Simulation summary

HSE run on AgSnBi2Te4 (space group P2/m), at 8 GPa finished: D(E) averaged from about 0.2 eV below to about 0.2 eV above E_F = 0.303 states/eV per atom
r²SCAN run on Nb4Au (space group Fmmm), +1.2% uniaxial strain along [001] finished: D(E) averaged from about 0.2 eV below to about 0.2 eV above E_F = 0.857 states/eV per atom, strain-induced change in total energy = 0.814 meV/atom, σ_uniaxial (tensile > 0) = 1.728 GPa
GGA-PBEsol run on ZrFeCo4 (space group F-43m), (001) biaxial strain, ε = -2.4% finished: D(E) averaged from about 0.2 eV below to about 0.2 eV above E_F = 1.103 states/eV per atom, spin polarization P close to the Fermi level = -61.14 %, maximum local spin moment = 2.732 Bohr magnetons, MAE per atom (> 0 for easy axis) = 0.053 meV/atom, K_u = 0.706 MJ/m³, element-resolved orbital moment for the most magnetic element = 0.077 Bohr magnetons
SCAN run on HfTiMoPd (space group P4mm), (001) biaxial strain, ε = +2.4% finished: D(E) averaged from about 0.2 eV below to about 0.2 eV above E_F = 0.689 states/eV per atom, Fermi-surface average of v_F = 3.806 10⁵ m/s, strain-induced change in total energy = 17.49 meV/atom, mean in-plane stress σ_∥ (positive = tensile) = 7.078 GPa